{"formula": "CaMgZn4Al4Ge4", "sg": "P-3m1", "xc": "phonons alone in r2SCAN, at 300 K", "electron mean free path λ at 300 K (r2SCAN) [nm]": 29.0}
{"formula": "K2Pt2Ge", "sg": "Immm", "xc": "phonons alone in r2SCAN, at 300 K", "electron mean free path λ at 300 K (r2SCAN) [nm]": 6.6}